Simulation summary

With DFT-LDA, we obtain for Co3Ga2Ge in Cmmm, No. 65 (+1.2% [100]/[001] shear strain) an electronic density of states near the Fermi level (within about 0.2 eV) of 0.509 states/eV per atom, a spin polarization near the Fermi level of 35.22 % and a largest atomic spin magnetic moment of 0.533 Bohr magnetons.

With HSE06 hybrid DFT, we obtain for Mg3Sc2Fe in P4/mmm an electronic density of states near the Fermi level (within about 0.2 eV) of 0.334 states/eV per atom, a Voigt–Reuss–Hill shear modulus of 38.88 GPa, a Young's modulus E in the Hill approximation of 94.83 GPa, a stiffness matrix element C11 of 146.8 GPa, a stiffness matrix element C12 of 10.79 GPa and a stiffness matrix element C13 of 39.47 GPa.

With TASK, we obtain for HfRh2Pt in P4/mmm, No. 123 a calculated VBM–CBM gap of 0.00 eV.

Calculations on In6AsSb5 in Pmm2, No. 25 with DFT (PBEsol) yield a ΔE_f of -0.08 eV per atom.